Co(NO)(N2)⁻ formation from gaseous Co(CO)(NO)(N2) by electron-induced dipolar dissociation with loss of CO⁺ by B2GP-PLYP-D3(BJ)//ωB97X-D3(BJ) (remark: not checked against measurements) -> E_th (thermochemical, 0 K) 14.23 eV